Calculated properties

* Ti2VPt (P42/mmc): r2SCAN imaginary part of the interband dielectric function at 0.5 eV 81, imaginary part of the interband dielectric function at 0.75 eV 50, imaginary part of the interband dielectric function at 1 eV 53, imaginary part of the interband dielectric function at 1.25 eV 52, imaginary part of the interband dielectric function at 1.5 eV 50, imaginary part of the interband dielectric function at 2 eV 26
* quadruple perovskite BiCu3Cr4O12 (#204): r²SCAN+U imaginary part of the interband dielectric function at 0.5 eV 14, imaginary part of the interband dielectric function at 0.75 eV 5.7, imaginary part of the interband dielectric function at 1 eV 4.6, imaginary part of the interband dielectric function at 1.25 eV 3.9, imaginary part of the interband dielectric function at 1.5 eV 2.2, imaginary part of the interband dielectric function at 2 eV 1.7
* Th2Ag (I4/mcm): r2SCAN imaginary part of the interband dielectric function at 3 eV 7.4, imaginary part of the interband dielectric function at 5 eV 5.5
* PuTc2Ge2C (P4/mmm): r2SCAN imaginary part of the interband dielectric function at 0.5 eV 37, imaginary part of the interband dielectric function at 0.75 eV 36, imaginary part of the interband dielectric function at 1 eV 35, imaginary part of the interband dielectric function at 1.25 eV 32, imaginary part of the interband dielectric function at 1.5 eV 27, imaginary part of the interband dielectric function at 2 eV 21